Simulation summary

Formula, Space group, System, Functional, Result
WSiGe, Cmmm, -, LDA, a-axis lattice constant 4.579 Å; b 7.950 Å; c lattice constant 4.574 Å; ρ 11.35 g/cm3; average distance from each atom to its closest neighbor 2.611 Å; min. internuclear distance 2.569 Å
Mg4CdO5, R-3m, -, PBE, a-axis lattice constant 3.069 Å; c lattice constant 38.19 Å; ρ 4.631 g/cm3; average distance from each atom to its closest neighbor 2.157 Å; average distance from Cd to its 6 nearest neighbors 2.353 Å
rhombohedral Ni₄AuCuSn₂, R-3m, "lithium substitutional on nickel (Li_Ni) (next to 3 Au, 1 Cu, 6 Ni and 4 Sn), 1 in 16", PBEsol, a-axis lattice constant 4.240 Å; c lattice constant 20.96 Å; avg. dopant–NN distance (14 neighbors) 2.803 Å; atomic volume change ΔΩ/Ω0 0.431 %
monoclinic InGa₅N₆, Pm, -, PBE, a-axis lattice constant 5.682 Å; b 3.271 Å; c lattice constant 8.034 Å; lattice angle β of the conventional cell 90.06 degrees